Ti2WGe3 [#38] by PET-OMat-S (machine-learned potential) -> bulk elastic modulus 131 GPa
In6AsSb5 [#25] by PET-OMat-S (machine-learned potential) -> bulk elastic modulus 40 GPa
AgRh2Fe [#123] by SevenNet-0 (machine-learned potential) (remark: not the ground state; doubtful: it relaxed to a cell whose proportions differ from the given one's by over 8%) -> bulk elastic modulus 143 GPa
AgIrHf [#63] by SevenNet-0 (machine-learned potential) (remark: doubtful: it relaxed to a cell whose proportions differ from the given one's by over 8%) -> bulk elastic modulus 153 GPa
Nb3TiP4 [#25] by PET-OMat-S (machine-learned potential) -> bulk elastic modulus 153 GPa
SnMg6SiNF [#216] by PET-MAD-S 1.6 (machine-learned potential) -> bulk elastic modulus 71 GPa
AuAgF6 [P312] by SevenNet-0 (machine-learned potential) -> bulk elastic modulus 28 GPa
Cd5S4Se [#87] by PET-OMat-S (machine-learned potential) -> bulk elastic modulus 70 GPa
Zn3Mg2S4Se [#119] by DFT-PBEsol -> bulk elastic modulus 67 GPa
β-TeO3 by PET-MAD-S 1.6 (machine-learned potential) -> bulk elastic modulus 113 GPa
Ti4InO3 [P63/mmc] by DFT-PBEsol -> bulk elastic modulus 184 GPa
CoCaGe [#129], at 6 gigapascals by HISS -> bulk elastic modulus 101 GPa
Sc2InS [R-3m] by DFT-HSE06 -> bulk elastic modulus 82 GPa
ScZn5 [P6/mmm] by MACE-MPA-0 (machine-learned potential) -> bulk elastic modulus 80 GPa
WFe2Ni [P4/mmm] by MACE-MPA-0 (machine-learned potential) -> bulk elastic modulus 267 GPa
Ni2PbF6 [#162] by SevenNet-l3i5 (machine-learned potential) -> bulk elastic modulus 75 GPa